r2SCAN with spin–orbit coupling run on BeGeN2 (I-42d, #122) finished: spin-splitting energy ΔE (VB) = 0.00 meV, conduction-band spin splitting = 0.00 meV
r2SCAN with spin–orbit coupling run on Rb2Y4Cu4S9 (C2/m, #12) finished: spin-splitting energy ΔE (VB) = 0.00 meV, spin-splitting coefficient αVB = 0.00 eV Å, conduction-band spin splitting = 0.00 meV, spin-splitting coefficient αCB = 0.00 eV Å
r2SCAN with spin–orbit coupling run on ordered Na1.5Li0.5SnO3 (C2/m, #12) finished: spin-splitting energy ΔE (VB) = 0.00 meV, spin-splitting coefficient αVB = 0.00 eV Å, conduction-band spin splitting = 0.00 meV, spin-splitting coefficient αCB = 0.00 eV Å
r2SCAN with spin–orbit coupling run on Y9AlSi3S21 (R3, #146) finished: spin-splitting energy ΔE (VB) = 14 meV, spin-splitting coefficient αVB = 0.15 eV Å, conduction-band spin splitting = 0.00 meV
r2SCAN with spin–orbit coupling run on K2ZnSiSe4 (Fddd) finished: spin-splitting energy ΔE (VB) = 0.00 meV, spin-splitting coefficient αVB = 0.00 eV Å, conduction-band spin splitting = 0.00 meV, spin-splitting coefficient αCB = 0.00 eV Å
r2SCAN with spin–orbit coupling run on MgC2 (P4_2/mnm, #136) finished: spin-splitting energy ΔE (VB) = 0.00 meV, spin-splitting coefficient αVB = 0.00 eV Å, conduction-band spin splitting = 0.00 meV, spin-splitting coefficient αCB = 0.00 eV Å
r2SCAN with spin–orbit coupling run on C16H12CdN6S4 (P2_1/c, #14) finished: spin-splitting energy ΔE (VB) = 0.00 meV, spin-splitting coefficient αVB = 0.00 eV Å, conduction-band spin splitting = 0.00 meV, spin-splitting coefficient αCB = 0.00 eV Å
r2SCAN with spin–orbit coupling run on InNbF6 (R-3m) finished: spin-splitting energy ΔE (VB) = 0.00 meV, spin-splitting coefficient αVB = 0.00 eV Å, conduction-band split-off energy = 0.13 eV, conduction-band spin splitting = 0.00 meV, spin-splitting coefficient αCB = 0.00 eV Å
r2SCAN with spin–orbit coupling run on HgC3NH4Br2 (P-1, #2) finished: spin-splitting energy ΔE (VB) = 0.00 meV, spin-splitting coefficient αVB = 0.00 eV Å, conduction-band spin splitting = 0.00 meV, spin-splitting coefficient αCB = 0.00 eV Å
r2SCAN with spin–orbit coupling run on C19H15BrN2O (P-1, #2) finished: spin-splitting energy ΔE (VB) = 0.00 meV, spin-splitting coefficient αVB = 0.00 eV Å, conduction-band spin splitting = 0.00 meV, spin-splitting coefficient αCB = 0.00 eV Å
r2SCAN with spin–orbit coupling run on ordered Cs0.8Rb0.2Br (Immm, #71) finished: spin-splitting energy ΔE (VB) = 0.00 meV, spin-splitting coefficient αVB = 0.00 eV Å, conduction-band spin splitting = 0.00 meV, spin-splitting coefficient αCB = 0.00 eV Å
r2SCAN with spin–orbit coupling run on TlPbBr3 (R3c, #161) finished: spin-splitting energy ΔE (VB) = 36 meV, spin-splitting coefficient αVB = 0.58 eV Å, conduction-band spin splitting = 260 meV, spin-splitting coefficient αCB = 1.7 eV Å